Calculated properties

Q: What does optB88-vdW//r2SCAN+rVV10 give for the reaction N-H* + MoCl5 → N-MoCl4* + HCl on NH$_{2}$-covered SiO$_{2}$(101) in the α-cristobalite phase with an areal density of 4.9 NH$_{2}$/nm² (surface cell area 1.63 nm²) (remark: r2SCAN+rVV10 missed its lab check on barriers; the slab has a lower form; the surface is metastable, as it has a lower form)?
A: The activation barrier (from the adsorbed state) is 0.55 eV and the transition-state energy (relative to the separated reactants) is -1.09 eV.

Task: estimate the ωB97M-V//r2SCAN+rVV10 with a CCSD(T) cluster correction result for the reaction SiH2CH3* → SiH* + CH4(g) (elimination from an adsorbed fragment; the group's CH3 leaves with one of its own H atoms) at two bonded surface atoms (Si-SiH2CH3 and Si-H) on H-terminated Si(110) except at the reaction site (1.25 nm² supercell) (remark: not checked against measurements).
Answer: activation barrier (from the start of the path) 2.92 eV and reverse barrier (from the adsorbed products) 1.03 eV

Q: What does RPBE//r2SCAN+rVV10 give for the etch step (*Ge)2(*SiH)GeH + HF(g) → (*Ge)2GeHF + *SiH2 (HF breaking the Ge-Si dimer bond) on Si$_{0.5}$Ge$_{0.5}$(100)(2×1) with one H per dimer atom (1.22 nm² supercell) (remark: r2SCAN+rVV10 missed its lab check on barriers; one random arrangement of the alloy)?
A: The activation barrier (from the adsorbed state) is 1.45 eV, the transition-state energy (relative to the separated reactants) is 1.49 eV, the reverse barrier is 1.61 eV and the overall barrier (largest rise from any state to a later one) is 1.49 eV.

Q: What does r2SCAN+rVV10 give for the reaction N-H* + HfCp2Me2 → N-Hf(C5H5)Me2* + CpH (HfCp2Me2 = bis(cyclopentadienyl)dimethylhafnium) on amorphous Si$_{3}$N$_{4}$ with surface densities of 4.3 NH$_{2}$ and 4.3 NH per nm² (surface cell area 1.16 nm²) (remark: this method missed its lab check on barriers; an approximate top, which may be no true saddle; its edge-sharing tetrahedra may be unusually reactive; one patch of a glass that a learned potential made; the slab has a lower form)?
A: The activation barrier (from the adsorbed state) is 2.06 eV and the transition-state energy (relative to the separated reactants) is 1.20 eV.

Q: What does r2SCAN+rVV10 give for the reaction Ru(tmm)(CO)3 → Ru(tmm)(CO)2* + CO (Ru(tmm)(CO)3 = tricarbonyl(trimethylenemethane)ruthenium) on amorphous TiO$_{2}$ surface with an OH density of 4.1 nm⁻² (surface cell area 1.46 nm²) (remark: this method missed its lab check on barriers; a lower path may exist; one patch of a glass that a learned potential made)?
A: The activation barrier (from the adsorbed state) is 1.82 eV and the transition-state energy (relative to the separated reactants) is 0.98 eV.